Simulation summary

We ran scalar-relativistic r2SCAN on the isolated neutral Br–Nb diatomic system (lowest state identified, negative values mean the niobium end is negative) and found that its dipole moment (1.3 Å apart) is -0.87 D, its dipole moment (1.4 Å apart) is -0.23 D, its dipole moment (1.5 Å apart) is 0.14 D, its dipole moment (1.6 Å apart) is 0.37 D, its dipole moment (1.8 Å apart) is 0.86 D and its dipole moment (2 Å apart) is 1.52 D. We ran B3LYP-D4/C-PCM on the first transition state in the aqueous cleavage of the Si-N bond of Si(OH)2-NH in the ring Si(OH)2NH(SiH2NH) (a cluster model of silicon nitride) by water (3 further explicit waters, in pure water, associative path; at this point: Si-O forms) and found that its Si-N distance (bond to the leaving group) is 1.963 Å, its magnitude of the imaginary frequency is 96 cm-1, its Si-O distance (forming bond) is 2.353 Å and its angle between the forming bond and the bond to the leaving group is 164 degrees. We ran ωB97M-V//ωB97X-D3(BJ) on the TiF4 + PH3 dissociation channel of the isolated TiF4(PH3) molecule (remark: not checked against measurements) and found that its bond dissociation energy at 0 K is 0.17 eV. We ran rev-vdW-DF2//r2SCAN+rVV10 on an inhibitor layer of p-toluidine (bound by toluidine → C7H8N* + ½ H2) on clean Mo(110) (A = 1.54 nm² per cell) (remark: r2SCAN+rVV10 missed its lab check on layers' densities and losses) and found that its reaction energy per added molecule (from 0 to 0.7 per nm²) is -3.39 eV, its reaction energy per added molecule (from 0.7 to 1.3 per nm²) is -3.02 eV, its reaction energy per added molecule (from 1.3 to 2 per nm²) is -2.15 eV and its reaction energy per added molecule (from 2 to 2.6 per nm²) is 0.66 eV. When the gas-phase ligand exchange MoF5 + Si2H6 → MoHF4 + SiH3SiH2F is calculated with r2SCAN-D4//ωB97X-D3(BJ) (ωB97X-V for some structures) (remark: not checked against measurements), the activation enthalpy at 298 K (from separated reactants, doublet path) is 38.3 kJ/mol. When the gas-phase ion-pair formation e⁻ + PO2Br → PO2⁺ + Br⁻ + e⁻ is calculated with ωB97M-V//ωB97X-D3(BJ) (remark: not checked against measurements), the thermochemical threshold energy at 0 K is 10.34 eV. We ran LAK on r2SCAN geometries on an O atom (bonded to 2 In and 2 Ga; 2.99 Å from the defect) at an O vacancy holding one H (charge +1; as H on metal; the missing O was bonded to 2 In and 2 Ga; nearest metals In at 2.2 Å, Ga at 2.4 Å, Ga at 2.4 Å, In at 2.8 Å and Ga at 3.4 Å) in In-Ga-O in the amorphous phase (In:Ga at. ratio 1:1) (remark: such values missed their lab check; a learned potential made the glass) and found that its quadrupole coupling C_Q of ¹⁷O is 3.56 MHz. We ran DD-PBE0 on HSE06 geometries on an arsenic–hydrogen defect pair (As_{Si}–H_{i}) in low quartz (O2Si) (charge +1, spin 1/2, about C1 symmetry, nucleus: Si with 4 O at 1.60 to 1.65 Å, 3.19 Å from the atom with the most spin) (remark: this charge is never the stable one) and found that its net spin on the atom (in its Voronoi cell) is 0.005 electrons. When a Hf atom (bonded to 7 O at 2.07 to 2.38 Å and 1 N at 2.61 Å; 2.7 Å into the amorphous HfO2 from the electrode's outer plane) in a stack of amorphous HfO2 layer between (001)-oriented TiN electrodes is calculated with DFT-r2SCAN (remark: one small model of the interface; the stack has a lower, rebuilt form), the Bader charge of Hf (ground state) is 2.67 e and the gain of electrons on the atom with a core hole (in the bands within about 1 eV of the Fermi level) is 0.42. When a single Ru adatom on Pd_1ML/Ru(0001) (pseudomorphic) is calculated with RPBE (remark: not checked against measurements; the added element's arrangement is assumed), the hopping diffusion barrier in the easiest direction is 0.113 eV. We ran rev-vdW-DF2//r2SCAN+rVV10 on O3 on the fluorinated rutile TiO2(110) surface carrying 5.2 terminal and 5.2 bridging F atoms per nm² (adsorbed without dissociation, 0.87/nm²) (remark: not checked against measurements; depends on the slab's thickness; the surface is metastable, as it has a lower form) and found that its adsorption energy (negative if bound) is -0.16 eV. When Ti–O bond cleavage in TiF3-OTi(OH)3 (a cluster model of TiO2) by HF in aqueous solution (3 additional explicit water molecules, 1 M etchant, pathway in which the metal first binds the incoming group) is calculated with B3LYP-D4/C-PCM (remark: this method missed its lab check; rough, as its top isn't a saddle; the metal has fewer neighbors than in many solids, so may react far more easily than its film; the metal may hold too few waters; ωB97M-V's barriers on metals are below measured ones; forms with a further bridge, which can be much lower, were left out), the Gibbs energy rise at 25 °C (between the two points that set ωB97M-V's barrier) is 43.7 kJ/mol. We ran DFT-r2SCAN on interstitial Rh in diamond cubic Si (Fd-3m) (net spin 2 μB at charge +1 and 1 μB at charge 0) and found that its mass-weighted displacement ΔQ between the charge states (+1/0) is 1.07 amu^½ Å and its largest displacement of an atom between the charge states (+1/0) is 0.08 Å. When interstitial H in amorphous In-Ga-O with an In/Ga atomic ratio of 2/1 is calculated with HISS (remark: a learned potential made the glass; the activation energy is too high, to judge by measurements), the standard deviation over samples of the long-range migration barrier from the deepest site (charge +1) is 0.17 eV. When gaseous Co(O)H2 (name: dihydridooxocobalt) is calculated with ωB97M-V//ωB97X-D3(BJ) (remark: a species has a lower, rearranged form; a ground state's spin is unsure; the neutral has a lower form), the change in the anion's energy on relaxing from the neutral's geometry is -0.66 eV. We ran harmonic transition-state theory on RPBE//rev-vdW-DF2 on IrAl(110), Al/Ir-terminated: cyclo[CH2CH2CHCHCH2CHCHCH]* → cyclo[CCH2CH2CHCHCHCH2CH]* + H* and found that its log10 of the forward rate constant in s⁻¹ (200 °C) is 8.9, its log10 of the forward rate constant in s⁻¹ (300 °C) is 9.6, its log10 of the forward rate constant in s⁻¹ (400 °C) is 10.1 and its log10 of the backward rate constant in s⁻¹ (300 °C, per site at unit coverages) is 6.3. We ran ωB97M-V/C-PCM//B3LYP-D4 on hydrolytic cleavage of the vanadium–oxygen bond of the V2O5 model compound VO(OH)2-OVO(OH)2 by H3O⁺ in aqueous acid (3 additional explicit water molecules, 1 M etchant, hydrolysis) (remark: this method missed its lab check; probably too high, as the hydronium must stay beside the bond; includes the metal's uptake of water; the metal may hold too few waters; forms with a further bridge, which can be much lower, were left out) and found that its Gibbs energy of the reactant complex relative to the separated reactants (25 °C) is 72.7 kJ/mol, its Gibbs energy of the transition state relative to the separated reactants (V-O breaks, 25 °C) is 83.7 kJ/mol and its Gibbs energy of the product complex relative to the separated reactants (25 °C) is 68.5 kJ/mol. We ran LAK on r2SCAN geometries on an In atom (bonded to 5 O; 3.43 Å from the defect) at an O vacancy holding one H (charge -1; as H on metal; the missing O was bonded to 2 In and 1 Ga; nearest metals Ga at 1.6 Å, In at 2.3 Å, Ga at 3.3 Å, In at 3.6 Å and In at 3.7 Å) in low-density amorphous InGaZnO4 (4.75 g/cm³) (remark: such values missed their lab check, which had only other elements; a learned potential made the glass; metals trap two of the electrons, and in HSE06 such forms are almost never as stable as charge +1) and found that its quadrupole coupling C_Q of ¹¹⁵In is 77 MHz. When a single Cl-for-O substitution in an amorphous oxide with cation composition In:Ga:Zn = 2:2:1 (at an O position whose bonds measured 1.82 and 1.86 Å to Ga and 1.95 Å to Zn before the defect was introduced) is calculated with DFT-HSE06 (remark: a learned potential made the glass; not checked against measurements; one site in one model; includes a lasting rearrangement of the glass), the transition level below conduction band (+1/-1) is -0.52 eV. When substitutional Sb on one Si site 4.1 Å below the Si-terminated NbSi2(10-12) surface is calculated with rev-vdW-DF2 (remark: this method missed its lab check on pure metals), the substitution energy (Sb taken from gaseous SbH3 minus 3/2 H2, Si returned to solid Si) is -0.12 eV. We ran r2SCAN+rVV10 on a polar o-phase (Pca21) ZrO2 (101) film with 8 layers of metal ions and vacuum on both sides (polar axis ∥ c, biaxial strain ε = -3%, 1 × (OH⁻ on the +P face, H⁺ on the −P face) added per 35 Å² surface cell) (remark: not checked against measurements; sensitive to the arrangement of H; the k-mesh can miss a band edge) and found that its electron affinity (from the bulk band edge, polarization's positive face) is 1.94 eV and its electron affinity (from the bulk band edge, polarization's negative face) is 2.01 eV. We ran rev-vdW-DF2 on solid Mn(CO)5H (molecular crystal, space group C2/c, 4 formula units per primitive cell) (remark: this method missed its lab check on differences between like compounds) and found that its change in zero-point energy on sublimation is -2.5 kJ/mol. When an O atom (of a hydroxyl; neighbours Zn at 1.99 Å (which has 4 O), Zn at 2.04 Å (5 O), Zn at 2.14 Å (5 O); H at 0.984 Å; 0.98 Å from the defect) at interstitial H (charge +1; as a hydroxyl; nearest metals Zn at 2.3 Å, Zn at 2.4 Å, Zn at 2.4 Å, Zn at 2.6 Å and Zn at 2.7 Å) in amorphous phase of In-Ga-Zn-O with 1:1:4 cation stoichiometry is calculated with HSE06 on r2SCAN geometries (remark: such values missed their lab check; a learned potential made the glass; includes a lasting rearrangement of the glass), the quadrupole coupling C_Q of ¹⁷O is -5.49 MHz and the field-gradient asymmetry η is 0.35. When the gas-phase dissociative ionization e⁻ + Ru(dmbd)(CO)3 → Ru(CO)3⁺ + dmbd + 2 e⁻ (dmbd: 2,3-dimethylbutadiene) is calculated with ωB97M-V//ωB97X-D3(BJ) (remark: not checked against measurements), the thermochemical threshold energy at 0 K is 10.03 eV. When wurtzite AlN with Ca on 12.5% of the cation sites and Zr on 12.5% of the cation sites (stress-free, one quasi-random Al36Ca6Zr6N48 cell) is calculated with DFT-HSE06, the longitudinal sound speed along c at open circuit is 8.73 km/s. We ran DFT-PBEsol on the band of the torsion of OH bonded to Ge (the lower in wavenumber of 2 such; one mode per cell) at the reacting site after the step O-H* + Hf(NEtMe)4 → O-Hf(NEtMe)3* + HNEtMe on OH/H-terminated Ge(100)-(2×1) (one of each per dimer, all OH on the same side of the dimer row) (in-plane cell area of 1.3 nm²) (remark: the product may have lower forms) and found that its harmonic wavenumber is 353 cm-1. We ran rev-vdW-DF2 on substitutional W at a top-layer Al site of the Al/Sc-terminated Al3Sc(111) surface and found that its height of W above the clean surface's top atoms is -0.29 Å, its displacement of W from the lattice site is 0.31 Å, its distance from W to the nearest Al is 2.75 Å, its distance from W to the nearest Sc is 2.79 Å, its Bader charge of W is -1.68 e and its largest displacement of a host atom is 0.16 Å. We ran ωB97M-V/SMD//B3LYP-D4 on aqueous-phase scission of the silicon–germanium bond in SiH(GeH3)F-GeH3 (a molecular model for SiGe) by the F⁻ ion (extra explicit waters: 3, etchant: 1 M, mechanism: associative) (remark: this method missed its lab check) and found that its electronic energy of the reactant complex relative to the separated reactants is -35.1 kJ/mol, its electronic energy of the first intermediate relative to the separated reactants (adduct) is -65.4 kJ/mol, its electronic energy of the second transition state relative to the separated reactants (Si-Ge breaks) is -22.3 kJ/mol, its electronic energy of the second intermediate relative to the separated reactants (with the bond broken and a new group on the center) is -25.7 kJ/mol, its electronic energy of the third intermediate relative to the separated reactants (with the bond broken and a new group on the center) is -35.1 kJ/mol and its electronic energy of the fourth transition state relative to the separated reactants (H transfer) is -17.8 kJ/mol. When Zr on Ga's site in GaAl7N8 (Cm) (an ordered alloy) is calculated with DFT-r2SCAN (remark: this charge state isn't settled), the distance from the Zr atom to its nearest neighbour, N (charge 0) is 2.06 Å and the displacement of the Zr atom from the lattice site (charge 0) is 0.21 Å. We ran RPBE//rev-vdW-DF2 on the reaction CH3O* + NH3* → CH3OH* + NH2* on N-terminated ε-TaN(10-11) and found that its activation barrier from the separately adsorbed reactants is 1.28 eV. We ran PBEsol ΔSCF on r2SCAN+rVV10 geometries on an O atom (bonded to C; accepting an H bond from N) of gaseous 4-methylamino-3-penten-2-one (Hacnac) (free molecule) and found that its core-level O 1s binding energy (from the vacuum level, calibrated to one measured line) is 536.19 eV and its core-level O 1s binding-energy shift (relative to O bonded to 2 H in gaseous H2O) is -3.71 eV. We ran DFT-r2SCAN on an O atom (neighbours Ga at 1.86 Å (which has 4 O), Zn at 2.01 Å (3 O), Zn at 2.05 Å (4 O), Zn at 2.15 Å (4 O); 2.57 Å from the defect) at an O vacancy holding one H (charge -1; as H on metal; the missing O was bonded to 1 Ga and 3 Zn; nearest metals Zn at 1.5 Å, Zn at 1.6 Å, Zn at 1.8 Å, Zn at 2.0 Å and Zn at 3.3 Å) in Ga-Zn-O in the amorphous phase (Ga:Zn at. ratio 1:2) (remark: not checked against measurements; a learned potential made the glass; metals trap two of the electrons, and in HSE06 such forms are almost never as stable as charge +1; without the cell's charged background, about 0.2 eV higher per unit of positive charge; with the core hole its sign may differ) and found that its initial-state O 1s binding-energy shift (relative to its element's mean in the defect-free film) is 0.38 eV and its initial-state O 1s binding-energy shift (relative to the same atom without the defect) is 0.63 eV.